First-principles data

We ran HSE06 hybrid DFT on the (20-1) ordered AgInSe₀.₅S₁.₅ surface (C2) (Ag termination above S, from the bulk band edges) and found that its ionization potential (IP) is 6.17 eV. When the (20-1) surface of CoC2O4·2H2O (C2/c) (ending in CoC2O4 over 2 H, from the bulk band edges) is calculated with r2SCAN+U+rVV10, the ionization potential (IP) is 5.97 eV. We ran r2SCAN meta-GGA on the (10-11) surface of CuCrSe2 (R3m) (ending in Se over Cu, from the bulk band edges) and found that its ionization potential (IP) is 5.26 eV. We ran r2SCAN+rVV10 on the (100) surface of SrCaMgSbP (Cmc21) (ending in SrCaMgSbP over SrCaMgSbP, from the bulk band edges) and found that its ionization potential (IP) is 3.84 eV. We ran r2SCAN meta-GGA on the (101) Al₂CS surface (I-42d) (half a layer of S termination above Al, from the bulk band edges) and found that its ionization potential (IP) is 6.15 eV. When the (023) surface of karrooite (MgTi2O5) (Cmcm) (ending in O over O and O, from the bulk band edges) is calculated with HSE06 hybrid DFT, the ionization potential (IP) is 8.21 eV. We ran r2SCAN+U on the (10-17) α-sodium ferrite surface (half a layer of Na termination above O, from the bulk band edges) and found that its ionization potential (IP) is 4.04 eV. We ran r2SCAN+U on the (201) surface of cavoite (CaO₇V₃) (O (out of VO) termination above O, CaO₂, CaVO₂, V (out of VO) and 2 O, from the bulk band edges) and found that its ionization potential (IP) is 5.62 eV.